Simulation summary

transition-state theory on r2SCAN+rVV10 run on amorphous GeS2, reaction S-S + CH3OH → S-OCH3 + H-S of one molecule with one S-S bond, at one 2.06 Å bond picked for a low product, with the attacked S bonded to 1 S and 1 Ge, and the leaving S to 1 S and 1 Ge at an angle of 95° to the bond (remark: not checked against measurements; a learned potential made the glass; the highest of 2 saddles; no tunnelling or back reaction) finished: log10 of the prefactor in s⁻¹ (including the zero-point term, 25 °C) = 14.9, log10 of the rate constant in s⁻¹ (once the molecule is beside the bond, 400 °C) = -10.7, log10 of the rate per bond in s⁻¹ (in equilibrium with the gas at 1 bar, 400 °C) = -16.0, log10 of the prefactor in s⁻¹ (including the zero-point term, 400 °C) = 13.5, log10 of the rate constant in s⁻¹ (once the molecule is beside the bond, 900 °C) = -0.8, log10 of the rate per bond in s⁻¹ (in equilibrium with the gas at 1 bar, 900 °C) = -7.0
r2SCAN+rVV10 run on (2×1)-reconstructed Si(100) surface with each dimer capped by one OH and one H and all OH on the same side of the row, band of the O-H stretch of OH bonded to Hf and Si (one mode per cell) at the reacting site before the step O-H* + O-HfCl3* → (O)2HfCl2* + HCl (earlier: HfCl4 binds at O-H and loses Cl as HCl), 1.2 nm² cell finished: harmonic wavenumber = 3706 cm-1, anharmonic wavenumber (Morse estimate) = 3512 cm-1, harmonic wavenumber with D in place of H = 2697 cm-1